Computed values

crystal  symmetry  system  method  remark  result
amorphous In2O3 (a-In2O3)  -  In atom (bonded to 6 O; 2.44 Å from the defect) at interstitial H (charge -1; as a hydroxyl; nearest metals In at 2.4 Å, In at 2.5 Å, In at 2.7 Å, In at 2.9 Å and In at 2.9 Å)  HSE06 on r²SCAN geometries  such values missed their lab check, which had only other elements; a learned potential made the glass; it may ionize in a larger cell; metals trap two of the electrons, and in HSE06 such forms are almost never as stable as charge +1; includes a lasting rearrangement of the glass  C_Q (e²qQ/h) of ¹¹⁵In 151 MHz
polar o-HfO2 with 3.12% of the cations replaced by Be and 1.56% of the O sites left vacant as compensation  -  (111) film, -2% biaxial strain, Hf31BeO63 SQS cell, homogeneous polarization switching via Pbcm with O crossing the cation planes  GGA-PBEsol  not checked against measurements  ferroelectric switching energy barrier 144.1 meV per formula unit; total energy change on polarization reversal with the dopant configuration frozen 9.4 meV per formula unit; ferroelectric polarization Ps along c, half of the total reversal 2P_s 68.0 μC/cm2
H2O2/r-SnO2(110) (clean)  -  coverage 0.78 per nm², reacted: split into O2H (on Sn) and H (on O), 1 O-H bond opened  ωB97M-V//r²SCAN+rVV10  depends on the slab's thickness; other products may be lower  energy of reactive adsorption from the gas phase, negative for exothermic adsorption -2.26 eV
H:GaP(001)-2×2  -  neutral O atom on P's site, each dimer carrying one hydrogen atom, supercell area 1.18 nm²  rev-vdW-DF2//r²SCAN+rVV10  r2SCAN+rVV10 missed its lab check; includes a rearrangement of the surface; the dopant has lost some of that site's bonds  segregation energy from the ninth atomic layer to the top atomic layer (a covered site) (negative if favourable) -1.07 eV; segregation energy from the ninth atomic layer to the top atomic layer (a threefold site next to one anion) (negative if favourable) -0.66 eV; ΔE_seg, 9th → 5th atomic layer (< 0 if favourable) -0.22 eV
the aqueous cleavage of the Si-O bond of SiF-O at a corner of the cube Si8O12, whose other corners bear H (a cluster model of SiO2) by HF  -  3 further explicit waters, etchant at 1 mol/L, associative path  ωB97M-V/SMD//B3LYP-D4  this method missed its lab check  electronic energy of the entrance-channel complex relative to the separated-reactant asymptote -23.3 kJ mol⁻¹; relative electronic energy of TS1 (Si–F formation and 2 H transfers, separated reactants taken as zero) 2.1 kJ mol⁻¹; electronic energy of the first intermediate (adduct) relative to the separated reactants -21.5 kJ mol⁻¹; ΔE_elec of the H-transfer transition state TS2 vs. separated reactants -0.5 kJ mol⁻¹; electronic energy of the second intermediate (adduct) relative to the isolated reactants -3.0 kJ mol⁻¹; electronic energy of the third saddle point (Si-O breaking) relative to the separated-reactant limit -3.4 kJ mol⁻¹
gaseous ReO2F2  -  name: difluorodioxorhenium  binary-encounter-Bethe (BEB) theory on G0W0 levels//ωB97X-D3(BJ)  not checked against measurements  total electron ionization cross section at 12 eV 0.0744 Å²; total electron ionization cross section at 15 eV 0.335 Å²; total electron ionization cross section at 20 eV 1.89 Å²; total electron ionization cross section at 30 eV 4.78 Å²; total electron ionization cross section at 50 eV 7.78 Å²; total electron ionization cross section at 70 eV 8.96 Å²
gas-phase oxygen transfer Ir(EtCp)(CO) + N2O → IrO(EtCp)(CO) + N2  -  -  PW6B95-D3(BJ)//ωB97X-D3(BJ)  the same calculation in ωB97M-V missed its lab check on activation energies; strong spin-orbit coupling is left out; a far lower saddle may exist  activation enthalpy at 298 K relative to the separated reactants on the triplet surface 46.2 kJ mol⁻¹
the gas-phase oxidative addition CoCl2 + H2O → CoH(OH)Cl2  -  -  ωB97X-D3(BJ)  a species has a lower, rearranged form  molar reaction entropy ΔrS at T = 298 K and p = 1 bar -124.0 J/(mol K); change in zero-point energy on reaction -0.4 kJ mol⁻¹
SiO2(101) (α-cristobalite, 4.9 single silanols/nm²)  -  band of the Si-O stretch of OH bonded to Ir and Si (one mode per cell) at the reacting site after the step O-H* + Ir(EtCp)(cod) → O-Ir(cod)* + EtCpH (cod = 1,5-cyclooctadiene), 1.6 nm² per periodic cell  r²SCAN+rVV10  not checked against measurements; the product may have lower forms  integrated IR absorption intensity per cell, polarised along the surface normal 39 km/mol
the reaction TaCp(CO)3* → TaCp(CO)2* + CO* on N-terminated ε-TaN(10-11)  -  -  rev-vdW-DF2  the saddle has no imaginary mode on a rigid slab; an earlier saddle may be higher  transition-state Ta–C bond length for the bond being broken 3.56 Å; net adsorbate charge at the transition state from Bader analysis -2.19 e; ZPE correction to the forward barrier 0.01 eV
reaction Ge(GeH3)(OH)2-GeH3 + OH⁻ (Ge-Ge cleavage, aqueous, Ge cluster model)  -  explicit solvation by 2 further H2O, 1 mol dm⁻³ etchant, by an associative mechanism  PBE0-D3(BJ)/SMD//B3LYP-D4  this method missed its lab check; ωB97M-V's barriers for Ge and SiGe are far above those from measured etch rates  activation free energy at 25 °C (largest rise from the reactants or any earlier minimum) 63.2 kJ mol⁻¹; log10 of the per-bond transition state theory rate in s⁻¹ at 25 °C in 1 M etchant 1.7
MoOCl4 adsorbed on Si-terminated tetragonal MoSi2(112) precovered with 16.9 Si per nm²  -  1.24 nm² cell  rev-vdW-DF2  this method missed its lab check on clean surfaces; the surface itself rearranges; the layer rearranges into a lower form than its reference; it may split as it lands; the layer has a lower arrangement that the search missed  adsorption energy penalty vs. the clean surface (positive = weaker binding) 0.03 eV
interstitial W in amorphous GeS2  -  mean over the most stable site of each cell  r²SCAN  not checked against measurements; a learned potential made the glass; the guest binds to a flaw of the glass in some cells  transition level ε(+2/0) measured from the VBM 0.08 eV
amorphous In-Zn oxide (In:Zn = 1:2)  -  O atom (neighbours Zn at 2.05 Å (which has 4 O), In at 2.09 Å (4 O), In at 2.11 Å (5 O); 2.55 Å from the defect) at an O vacancy holding two H (charge 0; as two H on metals; the missing O was bonded to 2 In and 1 Zn; nearest metals Zn at 1.8 Å, In at 1.9 Å, In at 2.4 Å, In at 3.1 Å and Zn at 3.6 Å)  r²SCAN  such values missed their lab check; a learned potential made the glass  electric quadrupole coupling constant C_Q of the O-17 nucleus -5.68 MHz; electric-field-gradient (EFG) asymmetry η 0.84
wurtzite ZnO, clean (10-10) surface  -  ordered monolayer of the carboxylic acid C19H38O2 (R-COOH → RCOO* + H*, R = octadecyl, H* on a surface anion), 1-molecule cell, 2.98 molecules/nm²  rev-vdW-DF2  this kind of calculation missed its lab check; such changes were mostly too negative  ΔΦ (vacuum level shift, no band bending) -0.77 eV
(01-12) surface of α-AlF3 at its hexacoordinate site  -  ligand transfer F* + NbCl5 → Cl* + NbFCl4, which hands Cl to a top Al atom (originally bonded to 6 F), 1.92 nm² slab cell  ωB97M-V//r²SCAN+rVV10  not checked against measurements  adsorption energy before reaction (negative if bound) -1.82 eV; ΔE_rxn (separated reactants → separated products) 0.03 eV; reaction energy from the separated reactants to the adsorbed products, before desorption -1.65 eV; energy change on desorption of the gaseous product 1.68 eV
isolated Nb adatom on the clean p(2×2) buckled-dimer Si(100) surface  -  no reaction with the surface  GGA-PBEsol  the same calculation in r2SCAN+rVV10 missed its lab check; the intact adatom is only metastable; the program warned about an electronic state  adatom adsorption energy vs. free atom, sign chosen so that positive means bound 6.75 eV
Si3H8* → SiH3SiHSiH3* + H* elementary reaction on Si-terminated PtSi ((011) facet, axes b < a < c) with an Cl precoverage of 6.3 per nm²  -  slab cell with a surface area of 1.58 nm²  r²SCAN+rVV10//rev-vdW-DF2  the same calculation in rev-vdW-DF2 missed its lab check on clean surfaces' barriers; the surface itself rearranges  activation energy (Ea) relative to the adsorbed reactant state 0.76 eV; reverse activation barrier from the separately adsorbed products 0.66 eV; transition-state energy referenced to the vapour-phase reactant 0.40 eV
F⁻-induced Ti–O bond scission in the TiO2 model cluster Ti(OH)3-OTi(OH)3 in water  -  pathway with the entering group first bound to the metal, at 1 M etchant with 4 more explicit waters  ωB97M-V/C-PCM//B3LYP-D4  this method missed its lab check; includes the metal's uptake of water; the metal may hold too few waters; forms with a further bridge, which can be much lower, were left out  complexation free energy at 25 °C (reactant complex minus separated reactants) -2.8 kJ mol⁻¹; G(TS1) − G(separated reactants) for Ti–F formation at 25 °C -10.4 kJ mol⁻¹; relative free energy of the pre-cleavage intermediate carrying a new non-aqua ligand on the metal (25 °C, sum of isolated reactants set to zero) -35.5 kJ mol⁻¹; relative free energy of TS2 at 25 °C (Ti-O cleavage, separated reactants taken as zero) 5.7 kJ mol⁻¹; ΔG(separated reactants → product complex) at 25 °C -8.5 kJ mol⁻¹
H:Si0.5Ge0.5(100)-(2×1) with both atoms of every dimer singly H-terminated  -  Al atom (in AlCl2; bonded to 2 Cl, and to Si of the surface) of the adsorbed product of the step Si-H* + AlCl3 → Si-AlCl2* + HCl, 0.82 nm⁻² coverage  HSE06 ΔSCF on r²SCAN+rVV10 geometries  not checked against measurements; one random arrangement of the alloy; the product may have lower forms  ΔBE(Al 2p3/2) vs. gas-phase AlCl3 (reference Al bonded to 3 Cl) -3.29 eV
reaction Ru(dmbd)(CO)3* → Ru(CH3C(CH)C(CH2)CH3)(CO)3* + H* on Ru(10-15) precovered with 11.8 H per nm²  -  1.69 nm² cell, dmbd: 2,3-dimethylbutadiene  optB88-vdW//rev-vdW-DF2  the same calculation in rev-vdW-DF2 missed its lab check on clean surfaces' barriers; the clean surface was searched harder than the layer; it binds differently on the clean surface  coverage-induced shift of the transition-state energy from its clean-surface value, both relative to the gas phase 2.54 eV
reaction ZrCp2Cl2(g) + 17/2 SiH2Cl2(g) → ZrSi2(s) + 13/2 SiCl2(g) + 5 C2H4(g) + 1/2 H2(g) + 6 HCl(g)  -  -  r²SCAN+rVV10//rev-vdW-DF2  this method missed its lab check, putting depositions too far uphill  electronic energy change of the reaction, ΔE 17.74 eV; free energy of reaction, ΔGr, at 200 °C and a partial pressure of 1 bar for each gas 11.47 eV; free energy of reaction, ΔGr, at 300 °C and a partial pressure of 1 bar for each gas 10.17 eV; free energy of reaction, ΔGr, at 400 °C and a partial pressure of 1 bar for each gas 8.88 eV
boron arsenide (BAs)  F-43m, cubic  under (110)[001] shear, all other stress components relaxed  r²SCAN  on a k-mesh that may miss the band edges  computed E_gap (shear strain = 0%) 1.37 eV; computed E_gap (shear strain = 1.4%) 1.30 eV; computed E_gap (shear strain = 3.5%) 1.18 eV; computed E_gap (shear strain = 7%) 0.87 eV; computed E_gap (shear strain = 10.5%) 0.53 eV; computed E_gap (shear strain = 14%) 0.23 eV
O-adsorbed Au(111) (θ = 10.3 O/nm², initially adsorbate-free surface)  -  reaction O(g) → O(surface), 0.87 nm² slab cell  RPBE//r²SCAN+rVV10  r2SCAN+rVV10 missed its lab check; a rebuilt layer, which a real surface needn't reach  average reaction energy from zero to this coverage -2.70 eV